crystal; space group; case; theory; remark; formation energy E_f [eV]
rhombohedral ScZn₃GaO₆; #160; V_O⁰ center (site 1 of 6), 33-atom cell, from the pure elements; HSE06; -; 4.39
monoclinic WMo₂S₆; #8; V_S⁰ center (site 2 of 4), 36-atom cell, from the pure elements; r2SCAN+D3(BJ); -; 3.28
SrSnS2F; P4/nmm; neutral S-on-Sn antisite, 40-atom cell, from the pure elements; SCAN+rVV10; doubtful: it includes the strain energy of another functional's geometry; 1.70
orthorhombic CaMg₄Ir; #51; Ir_Mg⁰ center (site 1 of 3), 24-atom cell, from the pure elements; r2SCAN+rVV10; doubtful: it includes the strain energy of another functional's geometry; 0.51
PdSe; R3m; neutral Se vacancy, 30-atom cell, Se-rich; PBEsol; -; 1.73
monoclinic Au₅In₈Sb₂; #8; V_In⁰ center (site 4 of 8), 45-atom cell, from the pure elements; HSE06; doubtful: it includes the strain energy of another functional's geometry; 0.13
orthorhombic K₂CuPbN₆O₁₂; #69; V_O⁰ center, 44-atom cell, from the pure elements; r²SCAN; doubtful: this method may have relaxed the cell to another structure than the given one; 1.99
orthorhombic SrBiAs; #63; V_Sr⁰ center, 30-atom cell, from the pure elements; r²SCAN; -; 3.68
Y2Ga3Al3; R-3m; neutral Y-on-Al antisite, 32-atom cell, from the pure elements; r²SCAN; -; 0.77
monoclinic Sr₂CdTeO₆; #12; V_O⁰ center (3-fold site), 30-atom cell, from the pure elements; r2SCAN+rVV10; -; 3.64
rhombohedral MnFeBr₄; #166; V_Fe⁰ center, 24-atom cell, from the pure elements; rVV10; -; 0.47
monoclinic TiVW₄N₆; #6; Vac_W⁰ center (site 2 of 4), 24-atom cell, from the pure elements; r²SCAN; -; -1.57